DFT results

Calculations on melt-quenched amorphous Si0.5Ta0.5O2.25 with r²SCAN with HSE06's shift (remark: a learned potential made the glass) yield a computed Tauc gap of 5.07 eV and a refractive index at 633 nm of 1.780.

Calculations on a-Ni0.44P0.25Pt0.16Au0.15 with r²SCAN (remark: a learned potential made the glass) yield a density of 11.75 g/cm³, a mean coordination of 10.8, a mean bond length of 2.581 Å and a formation energy of -0.275 eV/atom.

Calculations on amorphous Ge25Te55Se20 with r²SCAN with HSE06's shift (remark: a learned potential made the glass) yield a refractive index at 1550 nm of 3.767.

Calculations on melt-quenched amorphous Te0.55Ge0.4Se0.05 with r²SCAN with HSE06's shift (remark: a learned potential made the glass) yield a refractive index at 1550 nm of 4.421.

With HSE, we obtain for amorphous Si59Al29Sr12 oxide (remark: a learned potential made the glass) a computed gap with tail states of 5.72 eV.

With r²SCAN with HSE06's shift, we obtain for melt-quenched amorphous Bi0.68Pb0.25Nb0.07O1.45 (remark: a learned potential made the glass) a computed Tauc gap of 2.91 eV and a refractive index at 633 nm of 2.323.

With r²SCAN+rVV10, we obtain for melt-quenched amorphous S0.5Te0.42Ge0.08 (remark: a learned potential made the glass) a density of 4.102 g/cm³, a Young's modulus of 16.1 GPa, a mean coordination of 2.26, a mean bond length of 2.446 Å and a formation energy of 0.0341 eV/atom.

Calculations on melt-quenched amorphous silicon aluminum oxynitride (Si0.57Al0.43O0.647N0.759) with r²SCAN (remark: a learned potential made the glass) yield a static dielectric constant of 8.08.

Calculations on amorphous H45B30N25 at 1.892 g/cm³ with r²SCAN with HSE06's shift (remark: a learned potential made the glass; this method failed a lab check: refractive index) yield a refractive index at 633 nm of 1.964.

With r²SCAN, we obtain for amorphous Sb37Se63 (remark: a learned potential made the glass) a static dielectric constant of 24.7.

Calculations on melt-quenched amorphous S0.425As0.24Sb0.22Ga0.115 with HSE (remark: a learned potential made the glass) yield a computed gap without tail states of 1.91 eV.

Calculations on melt-quenched amorphous Sb0.45Te0.3P0.15As0.1 with r²SCAN with HSE06's shift (remark: a learned potential made the glass; this method failed a lab check: Tauc gap, between like materials) yield a computed Tauc gap of 0.400 eV.

With r²SCAN, we obtain for melt-quenched amorphous zirconium-tungsten-boron (50 at.% Zr, 10 at.% W and 40 at.% B) (remark: a learned potential made the glass) a density of 7.315 g/cm³, a mean bond length of 2.778 Å and a formation energy of -0.298 eV/atom.

With r²SCAN, we obtain for melt-quenched amorphous Si0.54Mg0.4B0.06O1.57 (remark: a learned potential made the glass) a static dielectric constant of 6.09.

Calculations on melt-quenched amorphous Zr0.5Hf0.27La0.23O1.89 with r²SCAN+rVV10 (remark: a learned potential made the glass) yield a density of 6.706 g/cm³, a Young's modulus of 120 GPa, a mean coordination of the cations of 6.59, a mean bond length of 2.226 Å and a formation energy of -3.72 eV/atom.

With r²SCAN with HSE06's shift, we obtain for melt-quenched amorphous Se0.62Sb0.31Ge0.07 (remark: a learned potential made the glass) a refractive index at 1550 nm of 3.116.